Computed values

[transition-state theory on rev-vdW-DF2//r²SCAN+rVV10] clean (110) facet of W, bis(cyclopentadienyl)dimethylhafnium adsorbed on a full inhibitor layer of butanethiol (bound by BuSH → C4H9S* + ½ H2; 6.1 per nm²), A = 1.48 nm², P = 10 Pa (remark: not checked against measurements; with estimated vibrations): common logarithm of the fraction of sites occupied by the intact molecule at equilibrium at 250 °C, disregarding reactions = -11.0
[transition-state theory on rev-vdW-DF2//r²SCAN+rVV10] Ge(100)-(2×1) with H-Ge-Ge-H surface dimers (one H per dimer atom), MoO2Cl2 adsorbed, A = 1.28 nm², P = 10 Pa (remark: not checked against measurements): common logarithm of the fraction of sites occupied by the intact molecule at equilibrium at 250 °C, disregarding reactions = -9.6
[transition-state theory on ωB97M-V//r²SCAN+rVV10] amorphous Si3N4 surface with 4.3 NH2 nm⁻² and 4.3 NH nm⁻², bis(N,N'-diisopropylacetamidinato)manganese adsorbed, A = 2.33 nm², P = 10 Pa (remark: not checked against measurements; one patch of a glass that a learned potential made; the adsorbed molecule has a nearly broken bond; the slab has a lower form): common logarithm of the fraction of sites occupied by the intact molecule at equilibrium at 250 °C, disregarding reactions = -3.1
[transition-state theory on optB88-vdW//r²SCAN+rVV10] bare Pt(111), tetrakis(dimethylamido)hafnium adsorbed on a full inhibitor layer of acetic acid (bound by AcOH → C2H3O2* + ½ H2; 7.2 per nm²), less one molecule per cell,, 1.67 nm² cell, gas at 10 Pa (remark: not checked against measurements; the inhibitors move aside, over an unknown barrier; with estimated vibrations): common logarithm of the fraction of sites occupied by the intact molecule at equilibrium at 250 °C, disregarding reactions = -3.9
[transition-state theory on rev-vdW-DF2//r²SCAN+rVV10] amorphous MoO3 with 4.1 OH per nm² (a model of molybdenum's native oxide), dicarbonyl(methylcyclopentadienyl)(nitrosyl)molybdenum adsorbed, 1.46 nm² cell, gas at 10 Pa (remark: not checked against measurements; one patch of a glass that a learned potential made): common logarithm of the fraction of sites occupied by the intact molecule at equilibrium at 250 °C, disregarding reactions = -6.2
[transition-state theory on r²SCAN+rVV10] hydroxylated hexagonal La2O3(0001) (10.0 OH/nm²), HfCl4 adsorbed on a full inhibitor layer of aniline (bound by aniline + OH* → C6H6N* + H2O; 3.3 per nm²), less one molecule per cell,, A = 1.20 nm², P = 10 Pa (remark: not checked against measurements; the slab has a lower form; the surface has many forms, and lower ones may exist; with estimated vibrations): common logarithm of the fraction of sites occupied by the intact molecule at equilibrium at 250 °C, disregarding reactions = 0.0
[transition-state theory on rev-vdW-DF2//r²SCAN+rVV10] clean (110) facet of Mo, H2 adsorbed on a full inhibitor layer of (diethylamino)trimethylsilane (bound by SiMe3(NEt2) → C4H10N* + SiC3H9*; 1.3 per nm²), A = 1.54 nm², P = 10 Pa (remark: r2SCAN+rVV10 missed its lab check on layers' densities and losses): common logarithm of the fraction of sites occupied by the intact molecule at equilibrium at 250 °C, disregarding reactions = -9.5
[transition-state theory on HSE06-D3(BJ)//r²SCAN+rVV10] amorphous HfO2 (6.7 OH/nm²) after the reaction O-H* + Ru(PhEt)(Et-chd) → O-Ru(PhEt)(Et-chd·H)*, H2 adsorbed, A = 1.19 nm², P = 10 Pa (remark: not checked against measurements; one patch of a glass that a learned potential made; the precursor's own reaction is doubtful): common logarithm of the fraction of sites occupied by the intact molecule at equilibrium at 250 °C, disregarding reactions = -7.3
[transition-state theory on optB88-vdW//r²SCAN+rVV10] hydroxylated wurtzite ZnO(0001), with 5.6 bridging OH per nm², MoCl5 adsorbed on a full inhibitor layer of aniline (bound by aniline + OH* → C6H6N* + H2O; 4.9 per nm²), less one molecule per cell,, 1.44 nm² cell, gas at 10 Pa (remark: not checked against measurements; the adsorbed precursor is ionized, so this holds only at about one per cell; the polar slab has an unscreened field; with estimated vibrations): common logarithm of the fraction of sites occupied by the intact molecule at equilibrium at 400 °C, disregarding reactions = -5.3
[transition-state theory on r²SCAN+rVV10] clean (110) facet of Ta, (dimethylamino)trimethylsilane adsorbed, A = 1.23 nm², P = 10 Pa: common logarithm of the fraction of sites occupied by the intact molecule at equilibrium at 250 °C, disregarding reactions = -3.0
[transition-state theory on ωB97M-V//r²SCAN+rVV10] methylated amorphous SiO2 as a model for SiOCH, with 2.8 Si–CH3 nm⁻² and 1.4 OH nm⁻², Si(NCO)4 adsorbed on a full inhibitor layer of (dimethylamino)trimethylsilane (bound by SiMe3(NMe2) + H* → SiC3H9* + C2H7N; 0.7 per nm²), A = 1.45 nm², P = 10 Pa (remark: not checked against measurements; one patch of a glass that a learned potential made; the slab may have a lower form; with estimated vibrations): common logarithm of the fraction of sites occupied by the intact molecule at equilibrium at 250 °C, disregarding reactions = -6.8
[transition-state theory on r²SCAN+rVV10] clean (111) facet of Cu, triisobutylaluminium adsorbed, A = 1.48 nm², P = 10 Pa: common logarithm of the fraction of sites occupied by the intact molecule at equilibrium at 250 °C, disregarding reactions = 0.0
[transition-state theory on r²SCAN+rVV10] clean TiN(100), Mo(CO)6 adsorbed on a full inhibitor layer of CF3COOH (bound by CF3COOH → C2O2F3* + ½ H2; 5.6 per nm²), A = 1.78 nm², P = 10 Pa (remark: not checked against measurements; with estimated vibrations): common logarithm of the fraction of sites occupied by the intact molecule at equilibrium at 250 °C, disregarding reactions = -9.9
[transition-state theory on optB88-vdW//r²SCAN+rVV10] wurtzite CoO(0001) with 5.7 bridging OH per nm² (a model of cobalt's native oxide), carrying the product of MoOF4 → MoOF3* + F*, H2 adsorbed, 1.40 nm² cell, gas at 10 Pa (remark: not checked against measurements; the precursor's own reaction is doubtful; this method nearly closes the oxide's gap): common logarithm of the fraction of sites occupied by the intact molecule at equilibrium at 250 °C, disregarding reactions = -7.5
[transition-state theory on r²SCAN+rVV10] clean (0001) facet of Co, dicarbonyl(cyclopentadienyl)cobalt adsorbed on a full inhibitor layer of butanethiol (bound by BuSH → C4H9S* + ½ H2; 6.1 per nm²), A = 1.47 nm², P = 10 Pa (remark: not checked against measurements; with estimated vibrations): common logarithm of the fraction of sites occupied by the intact molecule at equilibrium at 250 °C, disregarding reactions = -10.6
[transition-state theory on rev-vdW-DF2//r²SCAN+rVV10] clean RuO2(110), HfCl4 adsorbed on a full inhibitor layer of aniline (bound by aniline → C6H6N* + H*; 1.7 per nm²), less one molecule per cell,, A = 1.18 nm², P = 10 Pa (remark: not checked against measurements; its electronic state is in doubt; r2SCAN+rVV10's magnetism here may be an artefact; with estimated vibrations): common logarithm of the fraction of sites occupied by the intact molecule at equilibrium at 250 °C, disregarding reactions = 0.0